{"formula": "K2 O4 Os1", "sg": "I4/mmm", "case": "face: (0 0 1)", "xc": "r2SCAN", "Wulff-shape surface energy Σγ_hkl A_hkl/ΣA_hkl [J m⁻²]": 0.34, "fraction of the Wulff shape covered by the predominant {hkl} family [%]": 53, "Wulff shape flatness": 2.08, "elongation ratio of the Wulff shape": 1, "5 nm particle formation energy [eV/atom]": -1.466, "area fraction of {001} facets in the Wulff shape [%]": 53}
{"formula": "K1 O6 Sn1 Ti1 Y1", "sg": "P2₁/c", "xc": "r2SCAN+rVV10", "Wulff-shape surface energy Σγ_hkl A_hkl/ΣA_hkl [J m⁻²]": 0.66, "fraction of the Wulff shape covered by the predominant {hkl} family [%]": 68, "Wulff shape flatness": 3.66, "elongation ratio of the Wulff shape": 1.11, "Wulff crystal sphericity": 0.67, "5 nm particle formation energy [eV/atom]": -2.838}
{"formula": "Na4Mn11O24", "sg": "C2/m", "xc": "r2SCAN+U", "Wulff-shape surface energy Σγ_hkl A_hkl/ΣA_hkl [J m⁻²]": 0.65, "fraction of the Wulff shape covered by the predominant {hkl} family [%]": 62, "Wulff shape flatness": 3.52, "elongation ratio of the Wulff shape": 1.01, "Wulff crystal sphericity": 0.70, "5 nm particle formation energy [eV/atom]": -1.811}
{"formula": "N24 Na1 Sb6 Sc27", "sg": "P31m", "case": "face: (2 -1 8)", "xc": "PBEsol", "Wulff-shape surface energy Σγ_hkl A_hkl/ΣA_hkl [J m⁻²]": 0.55, "fraction of the Wulff shape covered by the predominant {hkl} family [%]": 65, "Wulff shape flatness": 4.59, "elongation ratio of the Wulff shape": 1, "Wulff crystal sphericity": 0.60, "5 nm particle formation energy [eV/atom]": -1.721}
{"formula": "As1 O4 Ta1", "sg": "P2₁/c", "xc": "r2SCAN", "Wulff-shape surface energy Σγ_hkl A_hkl/ΣA_hkl [J m⁻²]": 0.29, "fraction of the Wulff shape covered by the predominant {hkl} family [%]": 61, "Wulff shape flatness": 2.9, "elongation ratio of the Wulff shape": 1.44, "Wulff crystal sphericity": 0.68, "5 nm particle formation energy [eV/atom]": -2.256}
{"formula": "La1 O4 Rb1 Zr1", "sg": "P4̄2₁m", "xc": "r2SCAN", "Wulff-shape surface energy Σγ_hkl A_hkl/ΣA_hkl [J m⁻²]": 0.44, "fraction of the Wulff shape covered by the predominant {hkl} family [%]": 69, "Wulff shape flatness": 4.22, "elongation ratio of the Wulff shape": 1, "Wulff crystal sphericity": 0.65, "5 nm particle formation energy [eV/atom]": -3.225}
{"formula": "Ca2C3", "sg": "C2/m", "xc": "r2SCAN", "Wulff-shape surface energy Σγ_hkl A_hkl/ΣA_hkl [J m⁻²]": 0.86, "fraction of the Wulff shape covered by the predominant {hkl} family [%]": 31, "Wulff shape flatness": 1.18, "elongation ratio of the Wulff shape": 1.25, "Wulff crystal sphericity": 0.83, "5 nm particle formation energy [eV/atom]": -0.167}
{"formula": "Sb1 Se1 Si2 Zr2", "sg": "P4/nmm", "xc": "r2SCAN", "Wulff-shape surface energy Σγ_hkl A_hkl/ΣA_hkl [J m⁻²]": 0.56, "fraction of the Wulff shape covered by the predominant {hkl} family [%]": 69, "Wulff shape flatness": 4.47, "elongation ratio of the Wulff shape": 1, "Wulff crystal sphericity": 0.64, "5 nm particle formation energy [eV/atom]": -0.788}
{"formula": "Ir1 Pt2 Rb1 Se6", "sg": "P6₃/mcm", "xc": "r2SCAN+rVV10", "Wulff-shape surface energy Σγ_hkl A_hkl/ΣA_hkl [J m⁻²]": 0.46, "fraction of the Wulff shape covered by the predominant {hkl} family [%]": 55, "Wulff shape flatness": 2.82, "elongation ratio of the Wulff shape": 1, "Wulff crystal sphericity": 0.77, "5 nm particle formation energy [eV/atom]": -0.463}
{"formula": "CaC2-type BaO₂", "xc": "r2SCAN", "Wulff-shape surface energy Σγ_hkl A_hkl/ΣA_hkl [J m⁻²]": 0.43, "fraction of the Wulff shape covered by the predominant {hkl} family [%]": 58, "Wulff shape flatness": 1.43, "elongation ratio of the Wulff shape": 1, "Wulff crystal sphericity": 0.79, "5 nm particle formation energy [eV/atom]": -2.020}
{"formula": "As1 Cs1 Sc2 Se2", "sg": "P6₃/mmc", "xc": "r2SCAN+rVV10", "Wulff-shape surface energy Σγ_hkl A_hkl/ΣA_hkl [J m⁻²]": 0.67, "fraction of the Wulff shape covered by the predominant {hkl} family [%]": 34, "Wulff shape flatness": 1.13, "elongation ratio of the Wulff shape": 1, "Wulff crystal sphericity": 0.91, "5 nm particle formation energy [eV/atom]": -1.627}
{"formula": "CaCu2O4", "sg": "Ibam", "xc": "r2SCAN", "Wulff-shape surface energy Σγ_hkl A_hkl/ΣA_hkl [J m⁻²]": 0.56, "fraction of the Wulff shape covered by the predominant {hkl} family [%]": 66, "Wulff shape flatness": 1.82, "elongation ratio of the Wulff shape": 1.09, "Wulff crystal sphericity": 0.80, "5 nm particle formation energy [eV/atom]": -1.371}
{"formula": "rhombohedral LaAlO₃", "sg": "R3̄c", "xc": "r2SCAN", "Wulff-shape surface energy Σγ_hkl A_hkl/ΣA_hkl [J m⁻²]": 1.54, "fraction of the Wulff shape covered by the predominant {hkl} family [%]": 25, "Wulff shape flatness": 1, "elongation ratio of the Wulff shape": 1, "Wulff crystal sphericity": 0.96, "5 nm particle formation energy [eV/atom]": -3.486}
{"formula": "C16 Cs1 Hf20 Sb8", "sg": "P3̄m1", "xc": "r2SCAN+rVV10", "Wulff-shape surface energy Σγ_hkl A_hkl/ΣA_hkl [J m⁻²]": 0.54, "fraction of the Wulff shape covered by the predominant {hkl} family [%]": 75, "Wulff shape flatness": 6.3, "elongation ratio of the Wulff shape": 1, "Wulff crystal sphericity": 0.54, "5 nm particle formation energy [eV/atom]": -0.824}
{"formula": "Rb2BaTi2O6", "sg": "I4/mmm", "xc": "r2SCAN", "Wulff-shape surface energy Σγ_hkl A_hkl/ΣA_hkl [J m⁻²]": 0.23, "fraction of the Wulff shape covered by the predominant {hkl} family [%]": 56, "Wulff shape flatness": 2.46, "elongation ratio of the Wulff shape": 1, "Wulff crystal sphericity": 0.74, "5 nm particle formation energy [eV/atom]": -2.841}
{"formula": "NiAs-type BaO", "xc": "r2SCAN+rVV10", "Wulff-shape surface energy Σγ_hkl A_hkl/ΣA_hkl [J m⁻²]": 0.84, "fraction of the Wulff shape covered by the predominant {hkl} family [%]": 34, "Wulff shape flatness": 1, "elongation ratio of the Wulff shape": 1.03, "Wulff crystal sphericity": 0.96, "5 nm particle formation energy [eV/atom]": -2.690}
{"formula": "Li2 O13 Si6", "sg": "P2₁/c", "xc": "r2SCAN", "Wulff-shape surface energy Σγ_hkl A_hkl/ΣA_hkl [J m⁻²]": 0.47, "fraction of the Wulff shape covered by the predominant {hkl} family [%]": 81, "Wulff shape flatness": 7.4, "elongation ratio of the Wulff shape": 1.13}
{"formula": "Ag19 Te2", "sg": "P4̄m2", "xc": "r2SCAN+rVV10", "remark": "with most of the surface rearranged", "Wulff-shape surface energy Σγ_hkl A_hkl/ΣA_hkl [J m⁻²]": 0.41, "fraction of the Wulff shape covered by the predominant {hkl} family [%]": 72, "Wulff shape flatness": 4.86, "elongation ratio of the Wulff shape": 1, "Wulff crystal sphericity": 0.62, "5 nm particle formation energy [eV/atom]": 0.115}
{"formula": "K1 Sc18 Te21", "sg": "P6̄2m", "xc": "r2SCAN+rVV10", "Wulff-shape surface energy Σγ_hkl A_hkl/ΣA_hkl [J m⁻²]": 0.39, "fraction of the Wulff shape covered by the predominant {hkl} family [%]": 63, "Wulff shape flatness": 3.21, "elongation ratio of the Wulff shape": 1, "Wulff crystal sphericity": 0.71, "5 nm particle formation energy [eV/atom]": -1.272}
{"formula": "Al2 Ga7 Li2 Na1 Ti8", "sg": "P4/nmm", "xc": "r2SCAN+rVV10", "Wulff-shape surface energy Σγ_hkl A_hkl/ΣA_hkl [J m⁻²]": 0.51, "fraction of the Wulff shape covered by the predominant {hkl} family [%]": 78, "Wulff shape flatness": 6.6, "elongation ratio of the Wulff shape": 1, "Wulff crystal sphericity": 0.54, "5 nm particle formation energy [eV/atom]": -0.323}
{"formula": "alpha-MnS", "xc": "r2SCAN", "Wulff-shape surface energy Σγ_hkl A_hkl/ΣA_hkl [J m⁻²]": 0.44, "fraction of the Wulff shape covered by the predominant {hkl} family [%]": 100, "Wulff shape flatness": 1, "elongation ratio of the Wulff shape": 1, "5 nm particle formation energy [eV/atom]": -1.005}
{"formula": "Bi8InSe12", "sg": "P-3m1", "xc": "r2SCAN+rVV10", "Wulff-shape surface energy Σγ_hkl A_hkl/ΣA_hkl [J m⁻²]": 0.31, "fraction of the Wulff shape covered by the predominant {hkl} family [%]": 44, "Wulff shape flatness": 2.27, "elongation ratio of the Wulff shape": 1, "Wulff crystal sphericity": 0.85, "5 nm particle formation energy [eV/atom]": -0.315}
{"formula": "Ca2PbF6", "sg": "P-6", "xc": "r2SCAN+rVV10", "Wulff-shape surface energy Σγ_hkl A_hkl/ΣA_hkl [J m⁻²]": 0.71, "fraction of the Wulff shape covered by the predominant {hkl} family [%]": 44, "Wulff shape flatness": 1, "elongation ratio of the Wulff shape": 1.04, "Wulff crystal sphericity": 0.95, "5 nm particle formation energy [eV/atom]": -3.623}
{"formula": "Sc13 Te20 Tl1", "sg": "C2/m", "xc": "r2SCAN+rVV10", "Wulff-shape surface energy Σγ_hkl A_hkl/ΣA_hkl [J m⁻²]": 0.29, "fraction of the Wulff shape covered by the predominant {hkl} family [%]": 63, "Wulff shape flatness": 3.65, "elongation ratio of the Wulff shape": 1.05, "Wulff crystal sphericity": 0.67, "5 nm particle formation energy [eV/atom]": -1.257}